First-principles data

1. orthorhombic bismuth indium sulfide (BiInS<sub>3</sub>) [Cmc2<sub>1</sub>, no. 36]: DFT (LDA) lowest optical phonon at the zone centre (negative if imaginary) 25.23 cm⁻¹
2. NiAs-type scandium monotelluride [P6<sub>3</sub>/mmc, no. 194], +2% axial strain in the [1-100] direction: DFT (LDA) (remark: doubtful) mean Fermi velocity 3.064 10⁵ m/s
3. monoclinic P<sub>2</sub>Te<sub>4</sub>TiZr<sub>3</sub> [Pm, no. 6], lattice fixed to that of Zr<sub>3</sub>TiP<sub>2</sub>Se<sub>4</sub>: sX-LDA calculated band gap 0.00 eV
4. orthorhombic MoRh intermetallic [Cmmm, no. 65]: MACE-MPA-0 (machine-learned potential) volume 14.8 Å³ per atom